Y-doped wurtzite Al0.75Sc0.25N with Y on 8.33% of cation sites, -2% biaxially strained (0001) film, disorder represented by a single Al32Sc12Y4N48 SQS, concerted polarization flip through the flat-layered hexagonal structure | r²SCAN | switched charge density along c divided by two (Ps) 121.2 μC/cm²
wurtzite GaN with Sc on 58.3% of the cation sites, stress-free, one quasi-random Sc28Ga20N48 cell, uniform polarization reversal through the layered hexagonal structure | PBEsol | switched charge density along c divided by two (Ps) 69.1 μC/cm²
Sc-doped wurtzite AlN with Sc on 16.7% of cation sites, -3% biaxially strained (0001) film, disorder represented by a single Al40Sc8N48 SQS, concerted polarization flip through the flat-layered hexagonal structure | LDA | switched charge density along c divided by two (Ps) 141.4 μC/cm²
Gd-doped wurtzite AlN with Gd on 25% of cation sites, no applied stress, one quasirandom Al36Gd12N48 supercell, single-domain homogeneous reversal by way of the h-BN-type structure | r²SCAN | switched charge density along c divided by two (Ps) 113.9 μC/cm²
B-doped wurtzite Al0.75Sc0.25N with B on 8.33% of cation sites, -3% biaxially strained (0001) film, disorder represented by a single Al32Sc12B4N48 SQS, concerted polarization flip through the flat-layered hexagonal structure | r2SCAN+rVV10 | switched charge density along c divided by two (Ps) 137.0 μC/cm² | mean distance moved by the anions relative to the cations 1.246 Å | effective anion charge averaged over the switching path -2.93 e
Ga-doped wurtzite Al0.75Sc0.25N with Ga on 16.7% of cation sites, 0% biaxially strained (0001) film, disorder represented by a single Al28Sc12Ga8N48 SQS, concerted polarization flip through the flat-layered hexagonal structure | LDA | switched charge density along c divided by two (Ps) 119.8 μC/cm²
Y-doped wurtzite GaN with Y on 33.3% of cation sites, no applied stress, one quasirandom Ga32Y16N48 supercell, single-domain homogeneous reversal by way of the h-BN-type structure | PBEsol | switched charge density along c divided by two (Ps) 106.0 μC/cm²
Sc-doped wurtzite AlN with Sc on 20.8% of cation sites, no applied stress, one quasirandom Al38Sc10N48 supercell, single-domain homogeneous reversal by way of the h-BN-type structure | PBEsol | switched charge density along c divided by two (Ps) 119.5 μC/cm²
B-doped wurtzite AlN with B on 4.17% of cation sites, -3% biaxially strained (0001) film, disorder represented by a single Al46B2N48 SQS, concerted polarization flip through the flat-layered hexagonal structure | PBEsol | switched charge density along c divided by two (Ps) 151.1 μC/cm²
hexagonal wurtzite AlN with a cation-site Mg fraction of 8.33% and an anion-site O fraction of 8.33%, no applied stress, one quasirandom Al44Mg4N44O4 supercell, single-domain homogeneous reversal by way of the h-BN-type structure | LDA | switched charge density along c divided by two (Ps) 129.6 μC/cm²
wurtzite ZnO with Mg on 25% of the cation sites, stress-free, one quasi-random Zn36Mg12O48 cell, uniform polarization reversal through the layered hexagonal structure | r2SCAN+rVV10 | switched charge density along c divided by two (Ps) 83.3 μC/cm² | mean distance moved by the anions relative to the cations 1.219 Å | effective anion charge averaged over the switching path -2.00 e
noncentrosymmetric orthorhombic Pca2₁ polymorph of HfO2, (011) film, +3% biaxial strain, homogeneous switching with exchange of the polar and spacer layers | LDA (remark: not checked against measurements) | switched charge density along c divided by two (Ps) 49.1 μC/cm²
Gd-doped wurtzite Al0.67Sc0.33N with Gd on 4.17% of cation sites, no applied stress, one quasirandom Al30Sc16Gd2N48 supercell, single-domain homogeneous reversal by way of the h-BN-type structure | r²SCAN | switched charge density along c divided by two (Ps) 107.2 μC/cm²
B-doped wurtzite AlN (25% of cations replaced), dopants in full columns along [0001], zero stress, Al36B12N48 supercell, homogeneous polarization switching via the layered hexagonal phase | r2SCAN+rVV10 | switched charge density along c divided by two (Ps) 145.6 μC/cm² | mean distance moved by the anions relative to the cations 1.116 Å | effective anion charge averaged over the switching path -2.98 e
wurtzite ZnO with Mg on 50% of the cation sites, stress-free, one quasi-random Zn24Mg24O48 cell, uniform polarization reversal through the layered hexagonal structure | r2SCAN+rVV10 | switched charge density along c divided by two (Ps) 80.6 μC/cm² | mean distance moved by the anions relative to the cations 1.177 Å | effective anion charge averaged over the switching path -2.00 e
Sc-doped wurtzite AlN with Sc on 41.7% of cation sites, -2% biaxially strained (0001) film, disorder represented by a single Al28Sc20N48 SQS, concerted polarization flip through the flat-layered hexagonal structure | PBEsol | switched charge density along c divided by two (Ps) 114.7 μC/cm²
wurtzite GaN with Sc on 16.7% of the cation sites, (0001) film at -2% biaxial strain, one quasi-random Ga40Sc8N48 cell, uniform polarization reversal through the layered hexagonal structure | r²SCAN | switched charge density along c divided by two (Ps) 134.4 μC/cm²
oxygen-doped wurtzite Ga0.75Sc0.25N (6.25% of the anion sites) with 2.08% compensating cation vacancies, no applied stress, one quasirandom Ga35Sc12N45O3 supercell, single-domain homogeneous reversal by way of the h-BN-type structure | PBEsol | switched charge density along c divided by two (Ps) 117.1 μC/cm²
wurtzite GaN with Gd on 8.33% of the cation sites, (0001) film at -3% biaxial strain, one quasi-random Ga44Gd4N48 cell, uniform polarization reversal through the layered hexagonal structure | r²SCAN | switched charge density along c divided by two (Ps) 139.7 μC/cm²
Sc-doped wurtzite AlN with Sc on 25% of cation sites, +3% biaxially strained (0001) film, disorder represented by a single Al36Sc12N48 SQS, concerted polarization flip through the flat-layered hexagonal structure | r2SCAN+rVV10 | switched charge density along c divided by two (Ps) 96.6 μC/cm² | mean distance moved by the anions relative to the cations 0.890 Å | effective anion charge averaged over the switching path -3.11 e
B-doped wurtzite AlN with B on 8.33% of cation sites, +3% biaxially strained (0001) film, disorder represented by a single Al44B4N48 SQS, concerted polarization flip through the flat-layered hexagonal structure | PBEsol | switched charge density along c divided by two (Ps) 123.0 μC/cm²
Ga-doped wurtzite Al0.75Sc0.25N with Ga on 8.33% of cation sites, -1% biaxially strained (0001) film, disorder represented by a single Al32Sc12Ga4N48 SQS, concerted polarization flip through the flat-layered hexagonal structure | r2SCAN+rVV10 | switched charge density along c divided by two (Ps) 123.9 μC/cm² | mean distance moved by the anions relative to the cations 1.168 Å | effective anion charge averaged over the switching path -2.97 e
noncentrosymmetric orthorhombic Pca2₁ polymorph of Hf0.5Zr0.5O2, uniform switching with polar-spacer interchange, (001) film, ε_biax = +2%, one quasirandom Hf16Zr16O64 cell | r2SCAN+rVV10 (remark: not checked against measurements) | switched charge density along c divided by two (Ps) 46.0 μC/cm²
Sc-doped wurtzite GaN with Sc on 33.3% of cation sites, -3% biaxially strained (0001) film, disorder represented by a single Ga32Sc16N48 SQS, concerted polarization flip through the flat-layered hexagonal structure | r2SCAN+rVV10 | switched charge density along c divided by two (Ps) 131.6 μC/cm² | mean distance moved by the anions relative to the cations 1.351 Å | effective anion charge averaged over the switching path -2.88 e
Sc-doped wurtzite GaN with Sc on 8.33% of cation sites, +2% biaxially strained (0001) film, disorder represented by a single Ga44Sc4N48 SQS, concerted polarization flip through the flat-layered hexagonal structure | r2SCAN+rVV10 | switched charge density along c divided by two (Ps) 122.4 μC/cm² | mean distance moved by the anions relative to the cations 1.188 Å | effective anion charge averaged over the switching path -3.05 e
hexagonal wurtzite AlN with a cation-site Zn fraction of 8.33% and an anion-site O fraction of 8.33%, no applied stress, one quasirandom Al44Zn4N44O4 supercell, single-domain homogeneous reversal by way of the h-BN-type structure | r²SCAN | switched charge density along c divided by two (Ps) 130.8 μC/cm²
wurtzite Ga0.75Sc0.25N with Y on 4.17% of the cation sites, stress-free, one quasi-random Ga34Sc12Y2N48 cell, uniform polarization reversal through the layered hexagonal structure | r2SCAN+rVV10 | switched charge density along c divided by two (Ps) 117.4 μC/cm² | mean distance moved by the anions relative to the cations 1.193 Å | effective anion charge averaged over the switching path -3.00 e
hexagonal wurtzite Al0.75Sc0.25N with a cation-site Mg fraction of 4.17% and an anion-site O fraction of 4.17%, no applied stress, one quasirandom Al34Sc12Mg2N46O2 supercell, single-domain homogeneous reversal by way of the h-BN-type structure | LDA | switched charge density along c divided by two (Ps) 113.6 μC/cm²
Sc-doped wurtzite GaN with Sc on 41.7% of cation sites, -3% biaxially strained (0001) film, disorder represented by a single Ga28Sc20N48 SQS, concerted polarization flip through the flat-layered hexagonal structure | LDA | switched charge density along c divided by two (Ps) 129.8 μC/cm²
polar orthorhombic (Pca21) ZrO2, stress-free, uniform polarization reversal with the polar and spacer layers swapping roles | PBEsol (remark: not checked against measurements) | switched charge density along c divided by two (Ps) 54.5 μC/cm²
vacancy-compensated 12.5 cation% Y-doped ZrO2 in the polar Pca21 structure (3.12% of O sites vacant, layer-by-layer dopant filling of adjoining cation planes stacked along a), zero stress, Zr28Y4O62 supercell, homogeneous polarization switching via the tetragonal phase | r²SCAN (remark: the polar phase is strongly distorted; includes an atom's hop to another site) | switched charge density along c divided by two (Ps) 30.1 μC/cm²
Sc-doped wurtzite AlN (50% of cations replaced), dopants in full columns along [0001], zero stress, Al24Sc24N48 supercell, homogeneous polarization switching via the layered hexagonal phase | r²SCAN | switched charge density along c divided by two (Ps) 91.6 μC/cm²